Calculated properties

Task: estimate the PBEsol result for AuAg$_2$Se$_2$ (C2/m) (in the AuAg$_2$S$_2$ lattice).
Answer: N(E) within ~0.2 eV of E$_F$ 0.425 states/eV per atom

Q: What does PBEsol give for CoNiP (P4/nmm) (-1.5% isotropic strain within the (100) plane) (remark: doubtful: the average over energy may be far from the value at the Fermi level itself, and can even change the other way)?
A: The N(E) within ~0.2 eV of E$_F$ is 0.204 states/eV per atom.

Q: What does PBEsol give for Ni$_3$AgPb$_2$Bi (Cm) (in the Ni$_3$AgSn$_2$Bi lattice)?
A: The N(E) within ~0.2 eV of E$_F$ is 0.530 states/eV per atom.

Task: estimate the optB88-vdW result for WSn$_4$C$_5$ (P3m1).
Answer: N(E) within ~0.2 eV of E$_F$ 0.292 states/eV per atom

Task: estimate the r2SCAN-L result for HfPd$_8$ (I4/mmm) (+3% axial strain in the [001] direction).
Answer: N(E) within ~0.2 eV of E$_F$ 0.948 states/eV per atom

Task: estimate the HSE06 result for TaMo2C2 (R-3m).
Answer: N(E) within ~0.2 eV of E$_F$ 0.364 states/eV per atom

Task: estimate the r²SCAN result for NbSn (R-3m).
Answer: N(E) within ~0.2 eV of E$_F$ 0.728 states/eV per atom, Fermi-surface average of v$_F$ 5.291 10⁵ m/s and relative total energy (I4/mmm phase taken as zero) 175.0 meV/atom

Task: estimate the r²SCAN result for MoSiC$_2$ (P-4m2) (under 2.5 GPa).
Answer: N(E) within ~0.2 eV of E$_F$ 0.688 states/eV per atom and Fermi-surface average of v$_F$ 3.815 10⁵ m/s

Task: estimate the PBEsol result for Zr2MoGe2 (P4/mbm) (+3% biaxial strain in the (100) plane, other dimensions held) (remark: doubtful: the k-mesh, or the interpolation on it, may be too coarse).
Answer: N(E) within ~0.2 eV of E$_F$ 0.333 states/eV per atom

Q: What does PBEsol give for Hf$_2$CoIr$_2$NiAl$_2$ (P-4m2)?
A: The N(E) within ~0.2 eV of E$_F$ is 0.492 states/eV per atom, the spin polarization around the Fermi energy is 20.32 %, the shear modulus (VRH average) is 66.92 GPa, the Young's modulus (Voigt–Reuss–Hill average) is 180.9 GPa, the C11 is 311.6 GPa and the C12 is 124.5 GPa.

Task: estimate the rMS-RPBEl result for LaZnAl (P63mc) (on the lattice of LaZnIn).
Answer: N(E) within ~0.2 eV of E$_F$ 0.204 states/eV per atom

Task: estimate the vdW-DF-cx result for Zr$_4$AgC$_2$Bi (P-6m2).
Answer: N(E) within ~0.2 eV of E$_F$ 0.619 states/eV per atom

Q: What does PBEsol give for TaRhAl$_5$ (P4/mmm)?
A: The N(E) within ~0.2 eV of E$_F$ is 0.462 states/eV per atom, the shear modulus (VRH average) is 67.51 GPa, the Young's modulus (Voigt–Reuss–Hill average) is 173.8 GPa, the C11 is 227.6 GPa, the C12 is 71.22 GPa and the C13 is 96.86 GPa.

Task: estimate the r²SCAN result for CoPt3Ni2Ti3 (Imm2).
Answer: N(E) within ~0.2 eV of E$_F$ 1.045 states/eV per atom

Task: estimate the BLYP result for ZrNi$_2$Al$_5$ (I4/mmm).
Answer: N(E) within ~0.2 eV of E$_F$ 0.332 states/eV per atom

Q: What does r²SCAN give for Cu$_2$Cd$_2$SSe$_3$ (Cmmm) (in the Cu$_2$Ge$_2$SSe$_3$ lattice)?
A: The N(E) within ~0.2 eV of E$_F$ is 0.465 states/eV per atom.

Task: estimate the HSE06 result for MoSi2-type Ti$_2$Pd.
Answer: N(E) within ~0.2 eV of E$_F$ 0.449 states/eV per atom and Fermi-surface average of v$_F$ 5.878 10⁵ m/s

Task: estimate the r2SCAN+D3(BJ) result for Hf$_2$VSe$_4$Te$_2$ (C2/m) (under 1.5 GPa).
Answer: N(E) within ~0.2 eV of E$_F$ 0.330 states/eV per atom, spin polarization around the Fermi energy 46.44 % and highest spin moment of any atom 1.673 Bohr magnetons

Q: What does r²SCAN give for PtAlNi (P3m1)?
A: The N(E) within ~0.2 eV of E$_F$ is 0.718 states/eV per atom.

Task: estimate the r2SCAN+rVV10 result for In$_2$CuGeO$_5$ (P3m1) (in the Sc$_2$CuGeO$_5$ lattice) (remark: doubtful: the cells may be in different spin or electronic states, so their differences needn't come from the stated change).
Answer: N(E) within ~0.2 eV of E$_F$ 0.373 states/eV per atom

Q: What does r²SCAN give for NiPd$_5$ (C2/m) (in the PtPd$_5$ lattice) (remark: doubtful)?
A: The N(E) within ~0.2 eV of E$_F$ is 1.304 states/eV per atom and the spin polarization around the Fermi energy is -74.43 %.

Task: estimate the PBEsol result for Ti6O (P-31m) (-3.6% biaxial strain in the (11-20) plane).
Answer: N(E) within ~0.2 eV of E$_F$ 0.823 states/eV per atom, energy difference ΔE with respect to the unstrained lattice 31.24 meV/atom and average in-plane stress (σ$_{xx}$ + σ$_{yy}$)/2 (tensile > 0) -9.571 GPa

Task: estimate the r²SCAN result for VPd$_2$ (Immm) (-2% isotropic strain within the (010) plane).
Answer: N(E) within ~0.2 eV of E$_F$ 0.763 states/eV per atom, Fermi-surface average of v$_F$ 4.461 10⁵ m/s, energy difference ΔE with respect to the unstrained lattice 6.789 meV/atom and average in-plane stress (σ$_{xx}$ + σ$_{yy}$)/2 (tensile > 0) -4.274 GPa

Task: estimate the r²SCAN result for Rb$_2$AgRuF$_6$ (Fm-3m) (in the Rb$_2$KRuF$_6$ lattice) (remark: doubtful: the average over energy may be far from the value at the Fermi level itself, and can even change the other way).
Answer: N(E) within ~0.2 eV of E$_F$ 0.835 states/eV per atom

Task: estimate the BLYP result for HfAuSi2 (P4/nmm).
Answer: N(E) within ~0.2 eV of E$_F$ 0.436 states/eV per atom

Task: estimate the rev-vdW-DF2 result for Au$_2$AlInO$_4$ (R-3m).
Answer: N(E) within ~0.2 eV of E$_F$ 0.091 states/eV per atom

Task: estimate the r²SCAN result for Nb$_3$B$_4$ (Immm) (+0.8% isotropic strain within the (010) plane).
Answer: N(E) within ~0.2 eV of E$_F$ 0.277 states/eV per atom, energy difference ΔE with respect to the unstrained lattice 2.331 meV/atom and average in-plane stress (σ$_{xx}$ + σ$_{yy}$)/2 (tensile > 0) 4.580 GPa

Task: estimate the rMGGAC result for Y3O (R-3c).
Answer: N(E) within ~0.2 eV of E$_F$ 0.979 states/eV per atom

Q: What does r2SCAN-L give for zeta-Ti$_4$N$_3$?
A: The N(E) within ~0.2 eV of E$_F$ is 0.537 states/eV per atom.

Task: estimate the r²SCAN result for Ca$_8$Co (Fm-3m) (remark: doubtful).
Answer: N(E) within ~0.2 eV of E$_F$ 0.750 states/eV per atom

Q: What does rVV10 give for TaV2C2 (Immm)?
A: The N(E) within ~0.2 eV of E$_F$ is 0.525 states/eV per atom.

Q: What does r²SCAN give for BaSrFe$_2$O$_6$ (P4/mmm) ([001]–[100] shear strain: +6.75%)?
A: The N(E) within ~0.2 eV of E$_F$ is 0.156 states/eV per atom, the highest spin moment of any atom is 3.373 Bohr magnetons, the energy difference ΔE with respect to the unstrained lattice is 19.77 meV/atom and the σ$_{shear}$ is 7.996 GPa.